{"formula": "FePTa", "sg": "No. 216", "xc": "DFT (r2SCAN)", "density [g/cm^3]": 10.55, "decomposition energy (negative if stable) [meV/atom]": 171, "cohesive energy of the solid [eV/atom]": 5.90}
{"formula": "CoGe (cobalt monogermanide)", "sg": "No. 191", "xc": "DFT (r2SCAN)", "density [g/cm^3]": 8.11, "decomposition energy (negative if stable) [meV/atom]": 42, "cohesive energy of the solid [eV/atom]": 4.37, "total DOS at the Fermi energy [per eV per atom]": 0.33, "experiment": "CoGe (Ni3Sn4 type, C2/m): density = 8.24 g/cm³ (pycnometric)"}
{"formula": "LiSnSb", "sg": "F-43m", "xc": "DFT-LDA", "density [g/cm^3]": 6.05, "total DOS at the Fermi energy [per eV per atom]": 0.09}
{"formula": "RbSCN (rubidium thiocyanate)", "sg": "No. 8", "xc": "r²SCAN+rVV10", "density [g/cm^3]": 2.59, "decomposition energy (negative if stable) [meV/atom]": 48, "cohesive energy of the solid [eV/atom]": 4.62}
{"formula": "AgLuMgS3", "sg": "No. 160", "xc": "DFT (PBEsol)", "density [g/cm^3]": 5.49}
{"formula": "Cl2CsRb", "sg": "No. 225", "xc": "r²SCAN+rVV10", "density [g/cm^3]": 3.77, "decomposition energy (negative if stable) [meV/atom]": 13, "cohesive energy of the solid [eV/atom]": 3.36}
{"formula": "ilmenite-type TiSnO3", "sg": "R-3", "xc": "DFT (r2SCAN)", "density [g/cm^3]": 4.43, "decomposition energy (negative if stable) [meV/atom]": 11, "cohesive energy of the solid [eV/atom]": 5.84}
{"formula": "LaSb2 (lanthanum diantimonide)", "sg": "No. 64", "xc": "r²SCAN+rVV10", "density [g/cm^3]": 6.90, "decomposition energy (negative if stable) [meV/atom]": -10, "cohesive energy of the solid [eV/atom]": 4.32, "total DOS at the Fermi energy [per eV per atom]": 0.27}
{"formula": "Cu2LaMg", "sg": "No. 194", "xc": "DFT (r2SCAN)", "density [g/cm^3]": 5.78, "decomposition energy (negative if stable) [meV/atom]": 29, "cohesive energy of the solid [eV/atom]": 3.51, "total DOS at the Fermi energy [per eV per atom]": 0.74}
{"formula": "AgLiNa2Te2", "sg": "No. 72", "xc": "r²SCAN+rVV10", "density [g/cm^3]": 4.26, "cohesive energy of the solid [eV/atom]": 2.84}
{"formula": "CsAgH2", "sg": "I4/mcm", "xc": "r²SCAN+rVV10", "density [g/cm^3]": 4.58, "decomposition energy (negative if stable) [meV/atom]": 33, "cohesive energy of the solid [eV/atom]": 2.27}
{"formula": "LiSe4Sn3", "sg": "No. 221", "xc": "r²SCAN+rVV10", "density [g/cm^3]": 5.75, "decomposition energy (negative if stable) [meV/atom]": 34, "cohesive energy of the solid [eV/atom]": 3.47, "total DOS at the Fermi energy [per eV per atom]": 0.27}
{"formula": "PVZr", "sg": "No. 139", "xc": "DFT (r2SCAN)", "density [g/cm^3]": 6.18, "decomposition energy (negative if stable) [meV/atom]": 9, "cohesive energy of the solid [eV/atom]": 5.79, "total DOS at the Fermi energy [per eV per atom]": 0.47}
{"formula": "AlB4Ta", "sg": "No. 191", "xc": "DFT (r2SCAN)", "density [g/cm^3]": 7.90, "cohesive energy of the solid [eV/atom]": 6.43, "total DOS at the Fermi energy [per eV per atom]": 0.11}
{"formula": "SSbTh", "sg": "No. 71", "xc": "DFT (r2SCAN)", "density [g/cm^3]": 7.66, "decomposition energy (negative if stable) [meV/atom]": 35, "cohesive energy of the solid [eV/atom]": 5.39, "total DOS at the Fermi energy [per eV per atom]": 0.12}
{"formula": "GeIrNb", "sg": "No. 62", "xc": "DFT (r2SCAN)", "density [g/cm^3]": 12.70, "decomposition energy (negative if stable) [meV/atom]": 141, "cohesive energy of the solid [eV/atom]": 6.38, "total DOS at the Fermi energy [per eV per atom]": 0.20}